{"formula": "BeCd₃S₂Te₂", "sg": "R3m", "case": "neutral interstitial hydrogen atom, 32-atom supercell", "xc": "DFT-r2SCAN", "largest shift of a host atom [Å]": 0.531}
{"formula": "InGa₃Al₂N₆", "sg": "C222", "case": "neutral native gallium interstitial, pure-element reservoirs, 24-atom supercell", "xc": "DFT-PBEsol", "formation energy [eV]": 7.44}
{"formula": "BaSn₂Ge₂", "sg": "I4/mmm", "case": "neutral barium vacancy, 25-atom supercell", "xc": "DFT-r2SCAN", "density of states within about 0.4 eV of the Fermi level [states/eV per atom]": 0.393}
{"formula": "Cu₂MnGaSe₄", "sg": "I4̄2m", "case": "neutral gallium antisite on the copper site, 32-atom supercell", "xc": "DFT-r2SCAN", "mean outward shift of the defect site's first shell of neighbours [Å]": 0.031, "largest shift of a host atom [Å]": 0.080}
{"formula": "PtS2", "sg": "Fd-3m", "xc": "DFT-HSE06", "lattice constant a [Å]": 9.984}
{"formula": "(100) Sr₂CuO₂ClI surface", "sg": "I4mm", "case": "t_film = 4.0 Å", "xc": "DFT-r2SCAN", "surface energy [J/m²]": 0.68}
{"formula": "L12 Au₃Cu", "case": "rhodium incorporated on the copper sublattice, 1 out of 8", "xc": "vdW-DF3-opt1", "density of states within about 0.4 eV of the Fermi level [states/eV per atom]": 0.351}
{"formula": "RhCo", "sg": "I41/amd", "case": "(100) surface, 3.6 Å film", "xc": "DFT (LDA)", "remark": "doubtful: it includes the strain energy of another functional's geometry", "surface energy [J/m²]": 3.18}
{"formula": "MgRh₄NiIn₂", "sg": "P4/mmm", "case": "neutral nickel vacancy, pure-element reservoirs, 32-atom supercell", "xc": "PET-OMat-S (machine-learned potential)", "formation energy [eV]": 1.20}
{"formula": "CaMg₂Cu₂", "sg": "P1̄", "xc": "AM05", "calculated band gap [eV]": 0.00}
{"formula": "La₆BiSbO₆", "sg": "Cm", "xc": "DFT-HSE06", "remark": "doubtful: it includes the strain energy of another functional's geometry", "energy of mixing from La3BiO3 and La3SbO3 in the C2/m structure [meV/atom]": 0.397}
{"formula": "Pt₉Sn₂Bi", "sg": "P4/mmm", "case": "neutral tin vacancy, pure-element reservoirs, 24-atom supercell", "xc": "DFT-PBEsol", "formation energy [eV]": 2.10}